With DFT (r2SCAN), we obtain for tetragonal HgNb3 in P4/nmm, no. 129 a heat of formation of 0.1 eV per atom.
Calculations on orthorhombic BaRbSe4V in Pnma, no. 62 with DFT (r2SCAN) yield a heat of formation of -1.5 eV per atom.
With DFT (r2SCAN), we obtain for monoclinic C8GeNb4Sc4Zr2 in P2/m, no. 10 a heat of formation of -0.8 eV per atom.
With r2SCAN+rVV10, we obtain for moganite (SiO2) in C2/c a heat of formation of -3.1 eV per atom. Experiment gives SiO2 (phase not stated) a formation enthalpy of -910.9 kJ/mol, or -3.147 eV/atom (298.15 K, solid).